Calculated properties

At the rev-vdW-DF2 level, the band of the Y-O stretch of OH bonded to Y (one mode per cell) at the reacting site before the step Y-O-H* + HfCl4 → Y-O-HfCl3* + HCl (earlier: YCp3 binds at O-H and loses Cp as CpH, then H2O replaces the grafted group's Cp with OH, releasing CpH (twice)) on hydroxylated (101) face of α-cristobalite SiO$_2$ with 4.9 OH nm⁻² present as single silanols (A$_{cell}$ = 1.6 nm²) (remark: such values missed their lab check in r2SCAN+rVV10; one OH had gained or lost an atom beforehand, which the equation doesn't show; less sure, as it couples to atoms that were held) shows a harmonic frequency of 591 cm-1.

According to r2SCAN ΔSCF on r2SCAN+rVV10 geometries, a C atom (bonded to 2 H, O and C) of intact adsorbed EtOH on unterminated 4H-SiC(11$\bar{2}$0) surface (surface concentration Γ = 0.93 nm⁻²) (remark: at best metastable, as a reacted form is lower; less sure, as electrons probably drifted into a level that the hole pulls down) has a C 1s binding energy (referenced to the vacuum level of the adsorbate-free surface, calibrated to one measured line) of 292.27 eV, a ΔBE(C 1s) vs. the substrate peak of 4.46 eV and a C 1s XPS shift due to final-state effects, measured from the substrate's own peak of 1.75 eV.

At the r2SCAN level, the B$_{\mathrm{i}}$ defect in Ti$_2$CN in I4$_1$/amd (most stable site, B next to 1 N and 2 C and 1 Ti, B taken from α-rhombohedral B) (remark: not checked against measurements) shows a heat of solution without zero-point correction of 3.75 eV.

At the optB88-vdW on rev-vdW-DF2 geometries level, an ordered monolayer of the sulfonic acid C6H6O3S (R-SO3H → RSO3* + ½ H2, R = phenyl) on bare Al(111) (4.84 molecules per nm², 2 per cell) (remark: not checked against measurements; noisy by about 0.05 eV) shows a φ (uncoated substrate) of 4.21 eV.

At the rev-vdW-DF2 level, RuF₅ adsorbed on Ru(0001) with an O precoverage of 9.8 nm⁻² (lateral cell area: 1.02 nm²) (remark: this method missed its lab check on clean surfaces; it binds differently on the clean surface) shows a shift in adsorption energy vs. the clean surface (positive if weaker) of 2.30 eV.

At the PBEsol with a finer k-mesh on r2SCAN+rVV10 geometries level, a shorted capacitor of polar (Pca21) ZrO2 (001) between W(110) electrodes (8 cation planes thick, bcc W strained to fit the film, abrupt single-domain model, polarization counted from cubic fluorite, with 1/2 O removed and 1/2 N added for each outermost cation at its top interface, at the top electrode) (remark: the same calculation in r2SCAN+rVV10 missed its lab check; includes any change in the interface's bonding) shows a ΔΦ$_B$ for electrons (P away from electrode − P toward electrode) of 0.10 eV.

According to HSE06, Lu on Hf's site in monoclinic HfO2 in P21/c (charge 0, spin 1/2, about C1 symmetry, nucleus: Hf with 7 O at 2.04 to 2.22 Å, 2.21 Å from the atom with the most spin) (remark: a lower, rearranged state exists; the isotropic part lacks core polarization) has a ¹⁷⁷Hf HFC principal value A$_{ii}$ (lowest in magnitude) of -13.6 MHz, an intermediate-magnitude principal value of the ¹⁷⁷Hf hyperfine tensor of -14.5 MHz and a largest-magnitude principal value of the ¹⁷⁷Hf hyperfine tensor of -16.1 MHz.

At the LAK on r2SCAN geometries level, an O atom (bonded to 1 In and 2 Ga; 1.62 Å from the defect) at interstitial H (charge -1; as a hydroxyl; nearest metals Ga at 2.2 Å, Ga at 2.4 Å, In at 2.7 Å, In at 3.0 Å and Ga at 3.2 Å) in amorphous InGaO_x (In/Ga = 1/5) (remark: such values missed their lab check; a learned potential made the glass; metals trap two of the electrons, and in HSE06 such forms are almost never as stable as charge +1; includes a lasting rearrangement of the glass) shows a ¹⁷O C_Q of 3.47 MHz.

At the r2SCAN+rVV10 level, a cluster of 4 Sb atoms on the clean β-Si$_3$N$_4$(0001) surface (most stable isomer not lying flat on the surface) (remark: the surface is metastable, as it has a lower form) shows a shortest intracluster Sb–Sb distance of 2.86 Å, a shortest bond length to surface N of 2.12 Å, a net Bader charge of the cluster of 1.63 e, a Hirshfeld net spin population N↑ − N↓ of the cluster of 0.0 Bohr magnetons and a cluster–substrate binding energy excluding the relaxation of the detached cluster (positive = bound) of 10.85 eV.

According to rev-vdW-DF2 + harmonic transition-state theory, outward hopping of N atoms at the stepped (211) facet of Ir (4 N adatoms per cell (5.5 nm⁻²), the most weakly bound one resurfacing from its preferred site at most 2.15 Å deep to its preferred surface site while the rest remain adsorbed) (remark: not checked against measurements) has a log₁₀ rate constant (s⁻¹) at 200 °C of 9.5, a log₁₀ rate constant (s⁻¹) at 300 °C of 10.1 and a log₁₀ rate constant (s⁻¹) at 400 °C of 10.6.

At the rev-vdW-DF2 level, the band of the bend of SiH bonded to four Mo (the lower in wavenumber of 2 such; one mode per cell) at the reacting site after the step SiH3* → SiH2* + H* (earlier: SiH4 dissociates at its bond to H) on bare Mo(110) (1.1 nm² cell) (remark: such values missed their lab check in r2SCAN+rVV10; the product may have lower forms) shows a harmonic frequency of 436 cm-1.

At the r2SCAN level, polar orthorhombic (Pca21) ZrO2 with Ho on 12.5% of the cation sites and compensating vacancies on 3.12% of the O sites (stress-free, one quasi-random Zr28Ho4O62 cell) (remark: not checked against measurements; a more distorted form of the stress-free polar phase is lower) shows a mean optical dielectric constant of 4.85.

According to RPBE on rescaled rev-vdW-DF2 geometries, F diffusion toward the bulk at the N-terminated (10$\bar{1}$1) face of ε-phase TaN (initial state: most stable subsurface site down to 2.15 Å, final state: most stable site 2.15–4.3 Å deep, moving atom: the most weakly adsorbed of 4 F per cell (4.8 nm⁻²), others remain adsorbed) (remark: not checked against measurements; metastable, as a structure with a displaced host atom lies lower; the saddle leads to a state with a displaced host atom; not the effective barrier, as the route passes a lower minimum that would trap the atom) has an E$_{TS}$ − E$_{IS}$ without zero-point energy of 0.41 eV.

At the RPBE on rescaled r2SCAN geometries level, decohesion between adjacent (111) planes in HfN in Fm$\bar{3}$m (for a stepped cleave in a cell measuring 3.20 by 5.54 Å) (remark: not checked against measurements; may be of another magnetic state) shows a relaxed work of separation W$_{sep}$ for the lowest-energy structure found with r2SCAN (both surfaces combined) of 4.11 J m-2.

According to r2SCAN+rVV10, the reaction 1/2 O2(g) → O(surface) on O-covered Ta(110) at a coverage of 9.8 O atoms/nm², starting from the clean surface (A = 0.92 nm² per surface cell) (remark: this method missed its lab check) has a mean energy change of the reaction on going from zero to this coverage of -5.17 eV and a mean reaction energy between 6.5 nm⁻² and this coverage of -4.87 eV.

According to r2SCAN, H$_{\mathrm{i}}$-v$_{\mathrm{As}}$ in zinc-blende AlAs (charge state +2) (remark: such values missed their lab check, which had only other elements; one k-point can split like atoms by about 0.3 eV) has an Al 2p E$_B$(defective) − E$_B$(pristine) in the initial-state picture for an atom 2.0 Å from the defect centre of 0.35 eV and an Al 2p core-electron binding energy shift ΔCEBE referenced to defect-free bulk (initial-state model, mean of 3 atoms at a distance of 3.1 Å from the defect centre) of 1.23 eV.